First-principles data

Co(iPr-dad)2 adsorbed on Si-terminated CoSi2(111) precovered with 4.0 I per nm², 1.49 nm² cell, iPr-dad: 1,4-diisopropyl-1,4-diazabutadiene; rev-vdW-DF2; longest C-C bond length within the adsorbate 1.53 Å; longest Co-N bond length within the adsorbate 1.92 Å; longest C-N bond length within the adsorbate 1.49 Å
cyclic adsorbate cyclo[CH(CH3)CH2CH2CH2CH2] on a Pt(111) slab; rev-vdW-DF2; longest C-C bond length within the adsorbate 1.55 Å; C-H bond length within the adsorbate 1.15 Å
cyclic adsorbate cyclo[CH2CH2CH2CH2CH2CH2CH2CH2] on an Ir(111) slab; rev-vdW-DF2; longest C-C bond length within the adsorbate 1.54 Å
cyclo[CH2CH2CH2CH2CHCH] adsorbed on Al-terminated γ-TiAl(110); rev-vdW-DF2; longest C-C bond length within the adsorbate 1.53 Å
Rh(acac)(cod) adsorbed on Rh(111) precovered with 5.7 NH per nm², 1.57 nm² cell, acac: acetylacetonate, cod: 1,5-cyclooctadiene; rev-vdW-DF2; longest C-C bond length within the adsorbate 1.54 Å; longest Rh-O bond length within the adsorbate 2.05 Å; longest C-O bond length within the adsorbate 1.29 Å; longest Rh-C bond length within the adsorbate 2.13 Å
Ru(CH2)Cp(CO)2 adsorbed on Ru(0001); rev-vdW-DF2 (remark: some starts fell apart, so it may be short-lived); longest C-C bond length within the adsorbate 1.44 Å; longest C-O bond length within the adsorbate 1.27 Å
BH2N(C(CH3)(NCH(CH3)2))(CH(CH3)2) surface species on Co(0001); rev-vdW-DF2; longest C-C bond length within the adsorbate 1.53 Å
cyclo[CH2CH2CH2CH2CH2] adsorbed on Si-terminated ZrSi2(021) (axes c < a < b); rev-vdW-DF2; longest C-C bond length within the adsorbate 1.56 Å